Calculated properties

At the LDA level, orthorhombic ordered Ba0.5Sr0.5Fe2PAs (Amm2, #38) shows a near-Fermi-level density of states (DOS, window half-width ≈ 0.4 eV) of 0.715 states/eV per atom.

At the MACE-MPA-0 (machine-learned potential) level, monoclinic V3Si2Ge4 (C2, #5) shows a bulk modulus B0 of 174 GPa.

According to PBEsol+D3(BJ)-ATM, orthorhombic ordered Cd0.25Zn0.75S0.75Se0.25 (Pmm2, #25) has a calculated direct gap Eg,dir of 1.478 eV.

According to SOGGA, monoclinic Pt2AgAu (P2/m, #10) (-1% isotropic strain within the (001) plane) has a cell volume per atom of 15.4 A^3/atom.

According to r2SCAN, AlB2 (P6/mmm) (+0.5% uniaxial strain along [0001]) has a calculated bandgap of 0.00 eV.

According to BEEF-vdW, MgHg2ZnTe2S2 (Fmm2) has a cell volume per atom of 29.6 A^3/atom.

At the PBEsol level, Ba4AsSe2F (P2/m) shows a formation enthalpy of -2.01 eV per atom.

According to EAM (force field), tetragonal Ti4Mo (I4/m, #87) (remark: without LO-TO splitting) has a highest phonon wavenumber at q = 0 (without LO–TO splitting) of 297 cm^-1.

According to HSE06, rhombohedral ordered Ga0.8Al0.2P0.2As0.8 (R3m, #160) has a calculated direct gap Eg,dir of 1.536 eV.

At the PBEsol+SOC level, trigonal CoPdAg2In (P3m1, #156) shows a net magnetic moment μ of 0.38 μB per atom.

At the PBEsol level, tetragonal ordered NaBa0.5Sr0.5As (P-4m2, #115) shows a formation enthalpy of -0.83 eV per atom.

Experimentally, ZnAu (Pm-3m) has a resistivity of 7.9 μΩ cm (298 K). At the r2SCAN level, rhombohedral ZnAu (R-3m, #166) (superlattice with 2/2 periodicity) shows a phonon resistivity ρph perpendicular to c at T = 300 K of 8.553 μΩ cm, a ρph(300 K) along c of 11.45 μΩ cm, an electron-phonon coupling strength λ of 0.525 and a mean free path of electrons at 300 K of 10.79 nm.